second intermediate in the aqueous cleavage of the Ge-Cl bond of Ge(OH)3-Cl by acid hydrolysis with H3O⁺, 3 further explicit waters, etchant at 1 mol/L, associative path; at this point: adduct; ωB97M-V/SMD//B3LYP-D4; Ge-Cl Wiberg bond order (bond to the leaving group): 0.52; IAO partial charge of the central Ge: 1.64 e; IAO atomic charge on the departing Cl atom: -0.56 e